Crystal	Space group	System	Functional	Lowest optical-branch frequency at the BZ center (negative for an imaginary mode) [cm-1]
CdZnSe2	R3m	+1.5% biaxial strain in the (0001) plane	PW91	38.03